* monoclinic Ca$_4$WO$_7$(001) (P2$_1$): r²SCAN H$_2$ adsorption energy ΔE$_{ads}$ in the molecular state from r2SCAN -0.12 eV
* orthorhombic RhSiTe(001) (Pbca): r²SCAN H$_2$ adsorption energy ΔE$_{ads}$ in the molecular state from r2SCAN -0.22 eV
* tetragonal Nb$_5$Sb$_4$(110) (I4/m): r²SCAN H$_2$ adsorption energy ΔE$_{ads}$ in the molecular state from r2SCAN -0.34 eV
* half-Heusler ScPtSb (F-43m), (110) surface: r²SCAN H$_2$ adsorption energy ΔE$_{ads}$ in the molecular state from r2SCAN -0.21 eV
* cubic barium zirconate(100) (Pm-3m): r²SCAN H$_2$ adsorption energy ΔE$_{ads}$ in the molecular state from r2SCAN -0.11 eV
* cubic TaW$_7$(110) (Im-3m): r²SCAN H$_2$ adsorption energy ΔE$_{ads}$ in the molecular state from r2SCAN -0.44 eV
* orthorhombic zirconium silicon selenide(101) (Pnma): r²SCAN H$_2$ adsorption energy ΔE$_{ads}$ in the molecular state from r2SCAN -0.18 eV
* EuRhAsF (P4/nmm), (001) surface: r²SCAN H$_2$ adsorption energy ΔE$_{ads}$ in the molecular state from r2SCAN -0.12 eV
* Ba3Nb4O12 (Im-3m), (100) surface: r²SCAN H$_2$ adsorption energy ΔE$_{ads}$ in the molecular state from r2SCAN -0.20 eV
* trigonal Ba$_4$Ir$_9$O$_{27}$(0001) (P-3m1): r²SCAN H$_2$ adsorption energy ΔE$_{ads}$ in the molecular state from r2SCAN -0.08 eV
* HfNb2O6 (P42/mnm), (110) surface: r²SCAN H$_2$ adsorption energy ΔE$_{ads}$ in the molecular state from r2SCAN -0.21 eV
* bismutohauchecornite (Bi$_2$Ni$_9$S$_8$), (110)-oriented surface: r²SCAN H$_2$ adsorption energy ΔE$_{ads}$ in the molecular state from r2SCAN -0.06 eV